Q: What does r2SCAN give for Pt on Si's site with added H near the interface of Si4O5N2 on Si(001) (3.4 Å into the Si from interface 1) (remark: one site in one model; not checked against measurements)?
A: The energy change on passivation, with atoms exchanged with H2 molecules and the Fermi level at the centre of the silicon band gap (negative if energy is released) is 0.04 eV.

Q: What does HSE06-D3(BJ)//r2SCAN+rVV10 give for the etch step *AlF + *O + HF(g) + HF(g) → *AlF-F + *O-H + HF(g) (HF splitting its H-F bond over AlF and O, with a second HF as the proton's relay) on amorphous Al2O3 with 7.2 F per nm² (at a site with one Al that starts bonded to F at 1.78, O at 1.80, O at 1.88, O at 1.88 and O at 1.88 Å, 1.11 nm² cell) (remark: not checked against measurements; a better way to the gas may need less; a higher saddle may lie on the way; a lower path may exist; one patch of a glass that a learned potential made; one site of one small amorphous model; the surface is metastable, as it has a lower form)?
A: The effective activation energy Ea,eff (largest rise from any state to any subsequent state, desorption included) is 1.04 eV.